Simulation summary

Within PBEsol ΔSCF on r²SCAN+rVV10 geometries, a surface Hf atom (bonded to 6 O, and to C of the adsorbate; 1.5 Å below the adsorbate-free surface's top heavy atom) beside intact adsorbed 1,3-dimethylimidazol-2-ylidene on surface-hydroxylated m-HfO2(-111) (2.3 OH_t and 2.3 OH_br per nm²) (at a coverage of 0.76/nm²) (remark: its lab check passed, but had no case like this; less sure for a transition metal in a compound) is found to have a Hf 4f7/2 relative binding energy (substrate line set to zero) of 0.10 eV.